Computed values

We ran DFT (PBEsol) on CdHg3S2Te2 in Cmm2 (remark: doubtful: it includes the strain energy of another functional's geometry) and found that its E_form is -0.23 eV per atom.
When wurtzite MgTe is calculated with r2SCAN meta-GGA, the calculated minimum direct band gap is 3.049 eV. In the lab, it shows a band gap of 3.49 eV (β, wurtzite, direct).
When a neutral Nb-on-Hf antisite (site 2 of 2) in Hf3Nb2CN4 in R-3m (40-atom cell, from the pure elements) is calculated with r2SCAN meta-GGA (remark: doubtful: it includes the strain energy of another functional's geometry), the formation energy is 1.29 eV.
We ran MACE-MPA-0 (machine-learned potential) on a (0001) slab of Mn3Ir in P6_3/mmc (4.0 Å slab) and found that its surface energy σ is 2.08 J/m2.
When zinc incorporated on the aluminum sublattice in zinc-blende AlP in F-43m (1 out of 16) is calculated with DFT (PBEsol) (remark: doubtful), the substitution energy E_sub is 1.53 eV.
When a (010) slab of NbMnP in Pnma (5.4 Å slab) is calculated with DFT (PBE), the N(E) within ~0.2 eV of E_F is 0.869 states/eV per atom, the spin polarisation in the vicinity of the Fermi level is -6.06 % and the largest single-site spin moment (m_max) is 2.976 Bohr magnetons.
When neutral antisite aluminum on the copper sublattice in CuAl3 in P4/mmm (supercell of 32 atoms) is calculated with r²SCAN+D3(BJ) (remark: doubtful), the N(E) within ~0.4 eV of E_F is 0.327 states/eV per atom.
We ran HSE06 hybrid DFT on a two-dimensional crystal of t-BaSnF4 (2-layer) and found that its electron affinity (EA) is 1.87 eV.
We ran PET-OMat-S (machine-learned potential) on a (100) slab of ordered Ga0.8Al0.2As in Imm2 (8.1 Å slab) and found that its surface energy σ is 0.58 J/m2.
When a neutral Pd-on-Au antisite in Pd2Au in Immm (27-atom cell) is calculated with rev-vdW-DF2 (remark: doubtful), the N(E) within ~0.4 eV of E_F is 1.124 states/eV per atom.
When a (100) film of In2AlN3 (about 10 Å thick (on the ordered crystal's own axes)) is calculated with revTPSS, the calculated minimum direct band gap is 0.814 eV.
We ran DFT (PBE) on a (11-20) slab of NiAs-type ZrTe (5.6 Å slab) and found that its vacuum work function is 3.70 eV.
When the (110) surface of ZnSnSb2 in I-42d (6.6 Å film) is calculated with AM05, the surface energy σ is 0.53 J/m2.
When Ni6CuAg2In3 in P-6m2 is calculated with PET-OMat-S (machine-learned potential), the V/N is 16.2 Å^3/atom.
We ran r2SCAN meta-GGA on ordered Pb2Si0.5Ge0.5 in P4/mmm and found that its N(E) within ~0.4 eV of E_F is 0.368 states/eV per atom.
When a (11-20) slab of SrZn2AsSb in P3m1 (6.5 Å slab) is calculated with DFT (PBE) (remark: doubtful: it includes the strain energy of another functional's geometry), the surface energy σ is 0.51 J/m2.